WC gives ScHf₄Ti (space group Amm2, No. 38) ((100) biaxial strain, ε = -2.4%) a density of states within about 0.2 eV of the Fermi level of 0.763 states/eV per atom.
MACE-MPA-0 (machine-learned potential) predicts that TiZrW2Si2 (space group I4mm) has an elastic constant C11 of 251.1 GPa, an elastic constant C12 of 256.4 GPa, an elastic constant C13 of 145.2 GPa, an elastic constant C33 of 345.6 GPa and an elastic constant C44 of 93.61 GPa.
PET-OMAD-S (machine-learned potential) gives AuSnAs (space group P3m1, No. 156) a shear modulus (Hill average) of 21.72 GPa, a Young's modulus (Hill average) of 59.60 GPa, an elastic constant C11 of 99.72 GPa, an elastic constant C12 of 57.00 GPa, an elastic constant C13 of 71.73 GPa and an elastic constant C33 of 104.8 GPa.
DFT-LDA predicts that Ca₃Zn (space group P6̄m2, No. 187) (remark: doubtful) has a mean Fermi velocity of 2.177 10⁵ m/s.
DFT-LDA gives RbBC (space group P6₃/mmc, No. 194) a volume of 12.3 Å³ per atom.
HSE06 hybrid DFT predicts that Mg₂Zn₃S₃Te₂ (space group R3m, No. 160) (+1% uniaxial strain parallel to [11̄00]) has a lattice constant a of 4.154 Å, a lattice constant c of 50.03 Å, a density of 4.001 g/cm³, a mean distance to the nearest neighbour of 2.447 Å, a shortest distance from Mg to its first shell of neighbours of 2.470 Å and a longest distance from Mg to its first shell of neighbours of 2.486 Å.
HSE06 hybrid DFT predicts that Ca₂LaTaO₆ (space group R3̄, No. 148) (under 10 GPa) has a volume of 13.5 Å³ per atom.
HSE06 hybrid DFT gives HfCuGe (space group P4/nmm, No. 129) a density of states within about 0.2 eV of the Fermi level of 0.263 states/eV per atom.